We ran r²SCAN on the (10-11) surface of Sc3Zr2N4 (R-3m) (8.3 Å film) and found that its surface energy is 2.70 J/m².
We ran TM on tetragonal Pd2Si(100) surface (P4/nmm, tetragonal) (3.7 Å slab) (remark: doubtful: it includes the strain energy of another functional's geometry) and found that its surface energy is 1.65 J/m².